Task: estimate the DFT-r2SCAN result for La2CrTaN5 (space group P21).
Answer: mh* (6° from a) 2.5 mₑ, hole effective mass at 6° from the normal to the ab plane 5.5 mₑ and mh* along b 11 mₑ

Task: estimate the DFT-r2SCAN result for Ga4 La1 Zn2 (space group Cmmm).
Answer: Zn–Zn nearest-neighbor distance 2.40 angstrom, shortest Zn–Ga bond length 2.58 angstrom and shortest La–Ga bond length 3.26 angstrom

Q: What does r2SCAN+rVV10 give for Co2 Cs2 Pd1 Se4 (space group Fmmm)?
A: The energy separation to the next valence band of the same spin is 0.07 eV.

Task: estimate the DFT-r2SCAN result for Al1 Cr1 W1 (space group P3m1) (remark: With all its spins parallel, the crystal lies 166 meV per spin above this order in r2SCAN, which is far less than in the model. So its spins don't follow the model, and none of these values can be relied on).
Answer: average on-site plus induced spin moment μs per Cr 1.45 μB

Q: What does DFT-r2SCAN give for Au4 In1 Y1 (space group Cmmm)?
A: The color coordinate L* is 82, the CIELAB a* is -1, the CIELAB b* is 3 and the colour coordinate C* (CIELAB) is 4.

Task: estimate the DFT-r2SCAN result for Nb1 Pd6 W1 (space group Pmm2).
Answer: R(450 nm) 59 %, R(550 nm) 59 %, R(633 nm) 57 % and R(650 nm) 58 %

Task: estimate the DFT-r2SCAN result for Au1 Ge4 Pt3 Y2 (space group P-4m2).
Answer: Y-site Vzz 1.90 ×10²¹ V/m² and quadrupole asymmetry parameter for yttrium 0.47

Q: What does DFT-r2SCAN give for Pd2 Si1 Sm1 (space group Pnma)?
A: The real part ε1 of the complex permittivity for 633 nm light is -0.20 and the imaginary dielectric function ε2(633 nm) is 22.

Task: estimate the DFT-r2SCAN result for Bi1 Pd2 Sc2 (space group P4/mbm) (remark: metallic, and in good metals electrons carry most of the heat).
Answer: B/G 3.07, vl 4.11 km/s, S-wave velocity VS 1.96 km/s, mean sound speed 2.20 km/s, Debye characteristic temperature 242 K and amorphous limit of the lattice thermal conductivity 0.61 W m⁻¹ K⁻¹

Task: estimate the DFT-r2SCAN result for K3Sc(BO3)2 (space group P-3m1).
Answer: number of electrons in occupied 2p states per O atom 5.0 and band center ε_2p − E_VBM of occupied O states -2.75 eV

Task: estimate the DFT-HSE06 result for Cl3 I3 Ti2 (space group Amm2).
Answer: magnitude of the largest Ti magnetic moment within atomic spheres 0.76 μB

Q: What does r2SCAN shifted to the HSE06 gap give for O6 Rb3 Rh1 Sr2 (space group C2/m)?
A: The calculated absorption onset relative to the band gap is 0.06 eV, the direct absorption onset at α = 10 μm⁻¹ is 1.72 eV, the α_dir(589 nm) is 0.00 per μm and the maximum theoretical PV efficiency for a 0.5-micrometer-thick absorber (direct absorption only) is 16.8 %.

Q: What does r2SCAN+rVV10 give for Bi2 Pt1 (space group Pnnm)?
A: The C_abs/V of a small sphere in water (400–700 nm) is 11 μm²/μm³ and the C_abs/V of a small sphere in water (700–1350 nm) is 4.2 μm²/μm³.

Task: estimate the DFT-r2SCAN result for Cs2 Li1 O4 P1 (space group Cmc21).
Answer: linear pressure coefficient of Eg 241 meV/GPa, calculated hydrostatic deformation potential of the gap (dE_g/dlnV) -7.64 eV, calculated volume deformation potential of the minimum direct band gap -7.75 eV and B 31.7 GPa

Task: estimate the r2SCAN+SOC result for TiFeIr6 (space group P4/mmm).
Answer: anisotropy constant K 2.80 MJ/m³ and MCA energy 2.0 meV per magnetic atom

Task: estimate the r2SCAN+rVV10 result for Se6 Sn3 Tl2 (space group C2/m).
Answer: number of electrons in occupied 4p states per Se atom 4.4 and Se 4p-band center vs. EF (occupied states) -3.22 eV

Q: What does r2SCAN+rVV10 give for As1 P5 Sr8 (space group I-4)?
A: The cell volume per atom is 28.2 Å3/atom.

Task: estimate the DFT-r2SCAN result for Ba1 Mn2 O3 (space group Immm).
Answer: average on-site plus induced spin moment μs per Mn 4.86 μB

Task: estimate the DFT-r2SCAN result for LaRhO3 (space group Pnma).
Answer: bulk modulus 191 GPa

Task: estimate the DFT-r2SCAN result for F3 Pb1 Tl1 (space group R3c).
Answer: effective mass of electrons in the (001) plane 1.1 mₑ and me*[001] 0.92 mₑ

Q: What does DFT-r2SCAN give for C3 Nb2 Ta2 (space group C2/m)?
A: The number of electrons in occupied 5d states per Ta atom is 3.8, the Ta 5d-band center vs. EF (occupied states) is -3.68 eV, the number of electrons in occupied 4d states per Nb atom is 4.0, the Nb 4d-band center vs. EF (occupied states) is -4.02 eV, the number of electrons in occupied 2p states per C atom is 3.3 and the C 2p-band center vs. EF (occupied states) is -4.85 eV.

Q: What does DFT-r2SCAN give for In2 Zn1 Zr1 (space group P4/mmm)?
A: The heat of formation is -0.35 eV atom⁻¹.

Task: estimate the r2SCAN+SOC result for Co3 Cu1 Zr2 (space group P63/mmc).
Answer: anisotropy constant K -0.75 MJ/m³, MCA energy -0.13 meV per magnetic atom and spin magnetization μ₀M 0.46 T

Q: What does DFT-HSE06 give for LiTlThCl6 (space group P-31c)?
A: The calculated Eg (direct) is 5.42 eV, the calculated SOC-corrected band gap is 4.99 eV and the calculated min. direct gap (incl. SOC) is 5.03 eV.